Calculated properties

| Crystal | Case | Functional | Remark | ΔG° at 25 °C [kJ/mol] |
|---|---|---|---|---|
| aqueous conversion of [ScF3(H2O)3] (octahedral, singlet) to [ScF3(H2O)4] (pentagonal bipyramidal, singlet) | reaction balanced with liquid water | r²SCAN-D4/SMD//B3LYP-D4 with no outer waters | not checked against measurements | 23.0 |
| aqueous conversion of [CuBr(H2O)3] (distorted tetrahedral, singlet) to [CuBr(H2O)2] (T-shaped, singlet) | reaction balanced with liquid water | LC-ωPBE-D3(BJ)/SMD//B3LYP-D4 with no outer waters | not checked against measurements | -14.0 |
| the aqueous conversion of [Cu(C4H5NO4)(H2O)]⁻ (T-shaped, singlet, ligand bound by 1 amine N and 1 carboxyl O) to [Cu(C4H5NO4)(H2O)2]⁻ (seesaw, singlet, ligand bound by 1 amine N and 1 carboxyl O) | balanced by liquid water; ligand, in any protonation state: L-aspartate | LC-ωPBE-D3(BJ)/SMD//B3LYP-D4 with no outer waters | not checked against measurements | 8.0 |
| the aqueous conversion of [Cu(CH3S)(H2O)2] (trigonal planar, singlet, ligand bound by 1 thiol S) to [Cu(CH3S)(H2O)2] (T-shaped, singlet, ligand bound by 1 thiol S) | ligand, in any protonation state: methanethiolate | ωB97M-V/SMD//B3LYP-D4 with 12 explicit outer waters and a learned potential's vibrations | not checked against measurements; unsure by about 10 kJ/mol | 6.0 |